DFT results

| formula | space group | case | functional | remark | e²qQ/h (⁹¹Zr) [MHz] | Voronoi spin population of the atom [electrons] |
|---|---|---|---|---|---|---|
| ZrHfO4 | Pc, #7 | Ti(Hf)-Al(Zr) complex, polar orthorhombic phase, Hf and Zr in alternate (001) planes, charge 0, spin 1/2, about C1 symmetry, nucleus: Zr with 7 O at 2.03 to 2.46 Å, 2.46 Å from the atom with the most spin | r2SCAN on HSE06 geometries | a lower, rearranged state exists | -34.5 | -0.008 |
| monoclinic ZrO2 | - | O(i)-Si(Zr) complex, charge -1, spin 1/2, about C1 symmetry, nucleus: Zr with 8 O at 2.07 to 2.40 Å, 2.26 Å from the atom with the most spin | DD-PBE0 on HSE06 geometries | this charge is never the stable one | 19.5 | -0.010 |